Calculated properties

indium(III) nitride in Pm3̄n was studied in DFT (r2SCAN), where its E_f equals 0.04 eV/atom. As measured, InN (P63mc) has a formation enthalpy of -4.2 kcal/mol (298 K).

B₂Co₃Ni in Pma2 was studied in DFT (r2SCAN), where its E_f equals -0.18 eV/atom.